Computed values

Calculations on orthorhombic La2Cu2Sn [#65] with r2SCAN, for the best-conducting or the mean polarisation (remark: above a zero of ε1 at 1.91 eV that is too damped to count) yield an Epl of the lowest plasmon mode (best-conducting or average polarization) of 12.14 eV.

Calculations on monoclinic AgIn2AsS2 [#8] with an optimally tuned hybrid with spin-orbit coupling yield a computed bandgap energy of 1.02 eV.

With Boltzmann equation in r2SCAN+U+rVV10, we obtain for rhombohedral MgMnCl4 [#166] a wave-like tunneling fraction of the lattice thermal conductivity at room temperature from the Boltzmann transport equation with r2SCAN+U of 3.60 % and a mean fractional linewidth ⟨Γ/ω⟩ at room temperature from the r2SCAN+U phonon Boltzmann equation of 2.75 %.

With DFT-HSE06, we obtain for defect chalcopyrite mercury gallium telluride [#82] a computed bandgap energy of 1.47 eV.

Calculations on orthorhombic K3In4Bi4 [#71] with r2SCAN+rVV10 yield a volume of 34.3 Å³ per atom.

Calculations on monoclinic Mg2ZnTe3 [#9] with AMSET without the carriers' screening of phonons (r2SCAN's bands fitted to HSE06's, with spin-orbit coupling) yield a μh (AMSET, 900 K) of 9 cm2/V·s, a (S²σ)_max for hole doping (AMSET, T = 900 K) of 10.5 μW/(cm K²), a Seebeck coefficient calculated with AMSET at 900 K and a hole concentration of 10¹⁹ cm⁻³ of 463 uV/K, a peak p-type ZT at 900 K with an assumed lattice thermal conductivity of 0.68, an AMSET hole mobility along the second-best axis at 900 K of 9 cm2/V·s and a 1/τ_POP (holes, pure crystal, 900 K) of 217.4 per ps.

With DFT-r2SCAN, we obtain for tetragonal SrPd2Sb2(112) [#129] a surface energy of 0.67 J m⁻².

Calculations on monoclinic MnZr2Se4 [#12] with DFT-r2SCAN yield a volume of 22.3 Å³ per atom.